DFT results

hybrid DFT (HSE06) gives a Si dangling bond (backed by two O and one Si) with added NH2 near the interface of SiO2 on Si(001) (model 2) (in the amorphous SiO2, 0.9 Å away from interface 1) (remark: one site in one model; a nearby site is lower; a lower state of another sort isn't counted; the site was built around H, so may be tight; a lower structure may be missing; its depth differs with its charge; not checked against measurements) a free-radical NH2 binding energy (positive for binding), total charge 0 unchanged of 4.32 eV. hybrid DFT (HSE06) predicts that a C dangling bond (backed by three C, a C on a Si site of the top layer) with added NH2 near the interface of SiO2 on the polar faces of 4H-SiC (model 4) (at a depth of 1.1 Å in 4H-SiC, measured from interface 1 between its Si face (0001) and SiO2) (remark: one site in one model; the site was built around H, so may be tight; a lower structure may be missing; the defect moves or rebonds away from this site; its depth differs with its charge; not checked against measurements) has a free-radical NH2 binding energy (positive for binding), total charge +1 unchanged of 2.30 eV and a binding energy (positive if bound) relative to a free NH2 radical (Fermi level at the VBM of 4H-SiC) of 2.30 eV. DFT (r2SCAN) gives the Ge_2O≡Ge• dangling bond with added NH2, near the Al2O3/Ge(001) interface (in the germanium, 0.8 Å away from interface 1 with Al2O3, top (001) face) (remark: one site in one model; the site was built around H, so may be tight; a lower structure may be missing; the passivant also bonds to other atoms; not checked against measurements) a free-radical NH2 binding energy (positive for binding), total charge 0 unchanged of 3.49 eV, a binding energy (positive if bound) relative to a free NH2 radical, Fermi level at the VBM of Ge of 3.39 eV, a binding energy relative to an isolated NH2 radical (positive if bound), EF at the middle of the Ge gap of 3.26 eV and a NH2 binding energy vs. the free radical, positive when bound, EF at the Ge CBM of 3.13 eV. hybrid DFT (HSE06) gives a Si dangling bond (backed by three Si) with added NH2 near the interface of Si2N2O on Si(001) (1.0 Å into the Si from interface 2) (remark: one site in one model; the site was built around H, so may be tight; a lower structure may be missing; the passivant also bonds to other atoms; its depth differs with its charge; not checked against measurements) a free-radical NH2 binding energy (positive for binding), total charge 0 unchanged of 3.07 eV, a binding energy (positive if bound) relative to a free NH2 radical, Fermi level at the VBM of Si of 3.07 eV, a binding energy relative to an isolated NH2 radical (positive if bound), EF at the middle of the Si gap of 3.07 eV and a NH2 binding energy vs. the free radical, positive when bound, EF at the Si CBM of 2.87 eV.